{"compound": "SbCrO3", "space_group": "R3c, No. 161", "method": "HISS", "remark": "doubtful", "highest spin magnetic moment among all atomic sites [Bohr magnetons]": 2.573}